Calculated properties

H-terminated Si0.5Ge0.5(100)-(2×1) surface with one H per dimer atom, etch step (*Ge)2GeF2 + HF(g) → (*Ge)GeF3 + *GeH (HF breaking the Ge-Ge back bond; once the site has reacted with 1 HF), 1.22 nm² cell | r2SCAN+rVV10 (remark: one random arrangement of the alloy) | r(Ge–F) for the newly formed bond, product: 1.75 Å | r(Ge–H) for the newly formed bond, product: 1.54 Å